DFT results

| Crystal | Space group | System | Method | Least direct gap by G0W0 from r2SCAN [eV] | Excess of the least direct gap over the band gap by G0W0 from r2SCAN [eV] |
|---|---|---|---|---|---|
| ZrHfSe₂S₂ | P3m1 | - | G0W0 from r2SCAN | 2.32 | 0.68 |
| LuTaO₄ (lutetium tantalate) | I4₁/a | - | G0W0 from r2SCAN | 6.75 | 0.10 |
| SnIrZrLi | F4̄3m | start: r²SCAN | G0W0 from r2SCAN | 2.46 | 0.48 |
| YNaS₄ | P4/nbm | start: r²SCAN | G0W0 from r2SCAN | 3.16 | 0.65 |